Calculated properties

Ga₃VO₇ (gallium vanadium oxide) (R3m) / r2SCAN+U / incompressibility: 153 GPa
WOsBe intermetallic (Pnma) / r2SCAN / incompressibility: 284 GPa
Mg₂Al₂Se₄S (P3̄m1) / r2SCAN / incompressibility: 29 GPa
AgSbTe (C2/m) / r2SCAN+rVV10 / incompressibility: 36 GPa
Ti₆Fe₇Al₁₆ intermetallic (Fm3̄m) / r2SCAN / incompressibility: 122 GPa
ScZr₂N₃ (scandium zirconium nitride) (Immm) / r2SCAN / incompressibility: 248 GPa
Ti₂Sn₃O₁₀ (titanium tin oxide) (Cmm2) / r2SCAN / incompressibility: 218 GPa
Pd₆Zn₂B (palladium zinc boride) (Fm3̄m) / r2SCAN / incompressibility: 169 GPa
Nb₆V₃Ni₃C₂ (niobium vanadium nickel carbide) (Imm2) / r2SCAN / incompressibility: 226 GPa
kalistrontite (K₂Sr(SO₄)₂) / r2SCAN / incompressibility: 48 GPa
Y₃FeAl₃Si₂ (yttrium iron aluminum silicide) (P6̄2m) / r2SCAN / incompressibility: 94 GPa
CdSeO₄ (F4̄3m) / r2SCAN / incompressibility: 54 GPa